Computed values

tetragonal Cd9Mg2Sr (space group I41/amd) | DFT-PBEsol | bulk modulus 52 GPa
(10-1)-oriented triclinic MoHf7O16 surface (space group P1) | DFT-r2SCAN (remark: may be polar) | surface energy 1.4 J/m2
monoclinic Na12Co4C4O28P3S (space group Cm) | r2SCAN+U (remark: the magnetic order is undecided) | net magnetic moment 0.0 μB/atom
tetragonal Os2USi2 (space group I4/mmm) | DFT-r2SCAN | bulk modulus 189 GPa